DFT results

Ag6Pt7 (space group R-3m, rhombohedral), (10-11)-oriented surface, 9.0 Å film
functional: HSE06 hybrid DFT
work function: 4.46 eV